DFT results

[HSE06 ΔSCF on r²SCAN+rVV10 geometries] fluorinated (1̄11) surface of monoclinic HfO₂ with 18.3 F atoms per nm², surface Hf atom (bonded to 5 F, and to F of the adsorbate; 0.1 Å above the adsorbate-free surface's top heavy atom) beside reacted F2 (split into 2 × F (on Hf)), θ = 0.76 nm⁻² (remark: its lab check passed, but had no case like this; the surface is metastable, as it has a lower form; other products may be lower; less sure for a transition metal in a compound): Hf 4f7/2 core-level shift with respect to the substrate line = 2.19 eV
[r²SCAN + Landauer transport] B at the Σ7 (321)[-111] symmetric tilt grain boundary in fcc Rh, interstitial, 1.23 solute atoms per nm² (remark: this method missed its lab check on pure metals' clean boundaries; may not be converged): added area-specific resistance vs. the undoped boundary = -0.008 fΩ m², resistance-area product = 0.495 fΩ m², average electron reflection coefficient = 53.4 %, area-normalised Landauer conductance, G/A = 1.077 ×10¹⁵ S/m²
[rev-vdW-DF2//r²SCAN+rVV10] Fe₂O₃(011̄2) (α phase, bare surface), reaction Fe(acac)3* + 3 H* (on O) → Fe vacancy holding 3 H + Fe(acac)3(g) at a top Fe atom (originally bonded to 5 O), lateral cell area of 1.35 nm² (remark: not checked against measurements; a state may be metastable; another spin state is close in energy; crowded by its periodic images): ΔE_des of the etch product = 2.32 eV
[HSE] α-quartz silica, substitutional Cr on the Si site, charge -2, spin 2, about C2 symmetry, nucleus: O with 2 Si at 1.59 to 1.64 Å, 4.34 Å from the atom with the most spin, mean of 2 alike: ¹⁷O A-tensor eigenvalue of smallest magnitude = -0.42 MHz, oxygen-17 hyperfine interaction tensor eigenvalue with the middle absolute value = -0.45 MHz, ¹⁷O principal hyperfine coupling constant (largest in magnitude) = -0.94 MHz, core spin-polarisation contribution to A_iso(¹⁷O) = 0.03 MHz
[ωB97M-V//ωB97X-D3(BJ)] the gas-phase dissociative electron attachment e⁻ + WF6(NMe3) → WF5(NMe3)⁻ + F (remark: not checked against measurements): thermochemical onset at 0 K = 1.89 eV
[PBEsol on HSE06 geometries] cubic indium oxide, substitutional Ge on the In site paired with substitutional N on the O site, charge +1, spin 1/2, on the In site with 6 O at a mean 2.18 Å, about C1 symmetry, nucleus: In with 6 O at 2.12 to 2.29 Å, 4.06 Å from the atom with the most spin (remark: this charge is never the stable one; the sign means little, as η is near 1): C_Q(¹¹⁵In) = -133 MHz
[ωB97M-V//ωB97X-D3(BJ)] the gas-phase dissociation Ga(O)Me⁻ → GaMe + O⁻ (remark: not checked against measurements): E_diss at 0 K = 3.28 eV
[HSE] W_Hf defect in a free-standing 1T-HfSe₂ monolayer (remark: not checked against measurements): formation energy when neutral (from bcc W and hcp Hf) = 4.37 eV
[HSE06 on r²SCAN geometries (VASP)] InSb [F-43m], Ca on In's site at the intrinsic stacking fault on (111), charge -1 (remark: not checked against measurements; uncertain by about 0.005 eV from the potential step across the fault): dopant segregation energy at the site closest to the fault plane, taken from the side of the polar fault with the lower dopant energy, negative values meaning segregation is favored = -0.080 eV
[transition-state theory on r²SCAN+rVV10] bare (110) face of tungsten, (3-aminopropyl)triethoxysilane adsorbed, A = 1.13 nm², P = 10 Pa: log10 of the equilibrium fractional coverage by the intact molecule at 250 °C, ignoring reactions = 0.0
[HSE06-D3(BJ)//r²SCAN+rVV10] amorphous Si3N4 with 4.3 NH2 and 4.3 NH per nm², benzotriazole adsorbed, 1.16 nm² cell (remark: not checked against measurements; one patch of a glass that a learned potential made; the slab has a lower form): molecular ΔE_ads (negative for binding) = -1.16 eV
[ωB97M-V/SMD//B3LYP-D4] acid hydrolysis of the Si–O bond in the SiO₂ cluster model Si(OH)₂F-OSiH₃ by aqueous H₃O⁺, explicit solvation by 6 further H2O, 1 mol dm⁻³ etchant, by an associative mechanism (remark: this method missed its lab check; probably too high, as the hydronium must stay beside the bond): electronic energy of the third intermediate (an adduct) with respect to the isolated reactants = -19.0 kJ/mol, electronic energy of TS4 (Si–O bond cleavage) relative to the separated reactants = -15.7 kJ/mol, electronic energy of the product complex relative to the isolated reactants = -32.0 kJ/mol